Fe3Al [Fm-3m], -1% biaxial strain in the (111) plane
functional: HSE06
calculated band gap: 0.00 eV
expt.: unstrained Fe3Al (Fm-3m): band gap 0 eV (metallic, no gap)

trigonal ytterbium oxysulfide [P$\bar{3}$m1, trigonal], 12 GPa
functional: r2SCAN
remark: doubtful: two programs disagree under PBEsol; 4f levels left out
calculated band gap: 3.67 eV

hexagonal MgZrTe$_2$ [P6$_3$/mmc, hexagonal]
functional: PBEsol
calculated band gap: 0.25 eV

HfZr2SiC4 [P3m1]
functional: DD-RSH-CAM
calculated band gap: 1.28 eV

AuCl3 [P21/c], +2.25% biaxial strain in the (001) plane, other dimensions held
functional: GW (G₀W₀@r²SCAN)
calculated band gap: 3.29 eV

rhombohedral GaAl$_3$BAs$_5$ [R3m, rhombohedral]
functional: r2SCAN
calculated band gap: 0.52 eV

rhombohedral PtN$_2$O$_2$ [R$\bar{3}$m, rhombohedral], uniaxial [1$\bar{1}$00] strain of +2.4%, laterally clamped
functional: r²SCAN+D3(BJ)
calculated band gap: 1.66 eV

monoclinic C$_6$H$_3$Cl$_3$ [C2/c, monoclinic], under biaxial strain of -2.4% in the (001) plane
functional: HSE06+D3
calculated band gap: 4.85 eV

monoclinic Bi$_6$S$_2$Te$_7$ [C2/m, monoclinic], under biaxial strain of -1.5% in the (100) plane
functional: HSE06+D3(BJ)
calculated band gap: 0.81 eV

Mn2ReAl5 [Amm2]
functional: HSE06
calculated band gap: 0.00 eV

Ca5TaSb3O15 [P3m1]
functional: mBJ
calculated band gap: 2.92 eV

hexagonal Ga$_4$Se$_3$S [P6$_3$mc, hexagonal], 6 GPa
functional: rev-vdW-DF2
calculated band gap: 0.73 eV

rhombohedral TiW$_6$Al [R$\bar{3}$m, rhombohedral]
functional: PBEsol
calculated band gap: 0.00 eV

GdCoPb5 [P4/mmm], +2% biaxial strain in the (001) plane, other dimensions held
functional: HISS
calculated band gap: 0.00 eV

orthorhombic CN [Pnnm, orthorhombic], 16 GPa
functional: HSE06
remark: doubtful: the k-points may have missed a band edge, or a crossing of bands
calculated band gap: 5.58 eV

rhombohedral rubidium dibromoiodate [R$\bar{3}$m, rhombohedral], with the lattice vectors of KIBr$_2$
functional: PBEsol+SOC
calculated band gap: 1.57 eV

trigonal YSc$_2$Se$_3$ [P$\bar{3}$m1, trigonal], with the lattice vectors of YSc$_2$S$_3$
functional: SCAN+rVV10
calculated band gap: 0.00 eV

SnGe3O8 [C2/m], +2% uniaxial strain along [100]
functional: HSE06@PBE
calculated band gap: 3.09 eV

trigonal elemental sulfur [P3$_2$21, trigonal]
functional: HSE06+D3
calculated band gap: 3.45 eV
expt.: S (Fddd): band gap 2.6 eV (300 K)

orthorhombic W$_6$CoPtNi$_4$ [Amm2, orthorhombic], under biaxial strain of -1.5% in the (100) plane
functional: HSE06
calculated band gap: 0.00 eV

A15 V$_3$Co
functional: TASK
calculated band gap: 0.00 eV

CaRh2S6 [P-31m]
functional: LDA
calculated band gap: 0.00 eV

trigonal W$_2$MoVTe$_8$ [P3m1, trigonal], ε$_{biax}$ = +1.5% in the (0001) plane, all other strains zero
functional: rev-vdW-DF2
calculated band gap: 0.00 eV

Fe2PtPdNi4 [P4/mmm]
functional: mBEEF
calculated band gap: 0.00 eV